DFT results

Compound; Functional; E − E_initial [eV]
Si: silicon with 1 C, 2 N and 1 H added, and 1 Si removed, in charge state +1, structure 1c89d8; PBEsol; -0.59
m-HfO2(−111) surface with an additional 1 N, 1 O and 2 H (configuration 222152); PBEsol; -4.15